## Nb7MoN8 (Pmm2, orthorhombic), +2.4% (010) biaxial strain
r2SCAN results
distance from nitrogen to the furthest atom in its first coordination sphere: 2.248 angstrom
ε⊥ (normal to the (010) plane): -1.254 %

## InGaAlSb3 (P3m1)
r2SCAN results
average volume per atom: 31.2 Å^3/atom

## SnSSe (P-6m2)
PBE+D3(BJ) results
mean density of states in a window of roughly ±0.2 eV centred on EF: 0.418 states/eV per atom

## CuTiO2 (R3m, rhombohedral)
PBEsol results
E_f: -1.77 eV per atom

## cubic CsPbBr3
SevenNet-l3i5 (machine-learned potential) results
remark: without LO-TO splitting
highest-frequency Γ mode without LO–TO splitting: 74 cm-1

## TiN (Fm-3m, cubic), using the InN cell parameters
PET-OMAD-S (machine-learned potential) results
remark: without LO-TO splitting
highest-frequency Γ mode without LO–TO splitting: 271 cm-1

## orthorhombic PtSi
revTPSS results
mean density of states in a window of roughly ±0.2 eV centred on EF: 0.222 states/eV per atom

## CsCl-type MgRh (Pm-3m, cubic)
PBE+SOC results
average vF: 5.693 10⁵ m/s

## FeCoNi2 (R-3m, rhombohedral)
AM05 results
total magnetic moment per atom: 1.34 μ_B/atom

## CoAuSi4 (R-3m, rhombohedral), +0.8% (10-10) biaxial strain
PET-OMAD-S (machine-learned potential) results
average volume per atom: 14.9 Å^3/atom

## Ga3Nb3N8 (Pm, monoclinic), -1% (100) biaxial strain
PBE results
unit cell dimension a: 8.245 angstrom
lattice parameter b: 3.314 angstrom
c-axis length: 8.161 angstrom
density: 5.015 g/cm3
avg. NN distance rNN: 1.937 angstrom
smallest first-neighbour distance of gallium: 1.909 angstrom

## LuNbO2 (R-3m, rhombohedral)
MACE-MPA-0 (machine-learned potential) results
remark: without LO-TO splitting
highest-frequency Γ mode without LO–TO splitting: 384 cm-1